DFT results

BaIrGe (space group P4/nmm); PBEsol (remark: without LO-TO splitting); highest phonon wavenumber at q = 0 (without LO–TO splitting) 239 cm-1
CrCl3 (space group R-3c); HSE06 (remark: without LO-TO splitting); highest phonon wavenumber at q = 0 (without LO–TO splitting) 338 cm-1